ScMnSi (space group P-62m), spins ferromagnetic; r2SCAN; density of states N(E) averaged over approximately EF ± 0.4 eV: 0.624 states/eV per atom; spin polarization near EF: -26.67 %; maximum site-projected spin moment: 3.096 μB
HfTa2C3 (space group C2/m); r2SCAN; density of states N(E) averaged over approximately EF ± 0.4 eV: 0.279 states/eV per atom